Simulation summary

According to r²SCAN, MnMoNbTa [F$\bar{4}$3m] has a volume of 15.5 Å³ per atom.